Calculations on P on the Al site at the (101)[010] symmetric tilt grain boundary in θ-CuAl2 (one Al atom replaced by solute per 0.92 nm² of GB, 2.0 Å from the boundary plane) with r²SCAN (remark: not checked against measurements; a lower structure of the clean boundary exists; the solute relaxes over 1 Å off that site) yield an energy of the segregated solute minus that of the solute on a substitutional site in bulk CuAl2 of 0.31 eV.